DFT results

Task: estimate the PET-OMAD-S (machine-learned potential) result for BaYAs [I4/mmm, no. 139] ((110) biaxial strain, ε∥ = +2%, ε⊥ = 0).
Answer: energy relative to the unstrained cell 9.184 meV/atom and mean in-plane stress, positive in tension 2.570 GPa

Task: estimate the SevenNet-0 (machine-learned potential) result for tetragonal Ru2Ge3 ((001) plane strained biaxially by +0.75%).
Answer: energy relative to the unstrained cell 0.922 meV/atom and mean in-plane stress, positive in tension 1.193 GPa

Task: estimate the GFN1-xTB (tight binding) result for W2MoS3Se3 [Cm, no. 8] ((001) biaxial strain, ε∥ = +1.6%, ε⊥ = 0).
Answer: energy relative to the unstrained cell 3.779 meV/atom and mean in-plane stress, positive in tension 1.995 GPa

Task: estimate the PBE result for Ga4AlAs3Sb2 [Cm, no. 8] ((001) plane strained biaxially by -0.8%).
Answer: energy relative to the unstrained cell 1.224 meV/atom and mean in-plane stress, positive in tension -0.874 GPa

Task: estimate the PBEsol result for BaSrHfSnO6 [F-43m] (+1.5% uniaxial strain along [110], other dimensions held).
Answer: energy relative to the unstrained cell 2.626 meV/atom and uniaxial stress, positive in tension 4.225 GPa

Task: estimate the RPBE result for cubic Rb2SnBr6 ((110) plane strained biaxially by +1%).
Answer: energy relative to the unstrained cell 0.287 meV/atom and mean in-plane stress, positive in tension 0.111 GPa

Q: What does rigid-ion Morse (force field) give for Mg6ZnO7 [C2/m, no. 12] ((100) plane strained biaxially by -1%)?
A: The energy relative to the unstrained cell is 2.086 meV/atom and the mean in-plane stress, positive in tension is -3.605 GPa.

Task: estimate the PBEsol result for skutterudite IrSb3 (-2.4% [111] uniaxial strain, lateral dimensions fixed).
Answer: energy relative to the unstrained cell 8.495 meV/atom and uniaxial stress, positive in tension -4.613 GPa